DD-RSH-CAM predicts that the Ta(i) defect in 2H-molybdenum disulfide (P6_3/mmc) (remark: this charge state isn't settled) has a nearest-neighbour Ta–S distance, charge state +3 of 2.46 Å, a nearest-neighbour Ta–S distance, charge state +2 of 2.48 Å, a nearest-neighbour Ta–S distance, charge state +1 of 2.47 Å, a nearest-neighbour Ta–S distance, charge state 0 of 2.24 Å and a nearest-neighbour Ta–S distance, charge state -1 of 2.24 Å.